Computed values

C14H28N4O18S2V2 (space group P-1) / r2SCAN+rVV10 / NN N–H separation: 1.03 angstrom / NN H–C separation: 1.09 angstrom / NN C–O separation: 1.24 angstrom / NN O–S separation: 1.46 angstrom / NN V–O separation: 1.59 angstrom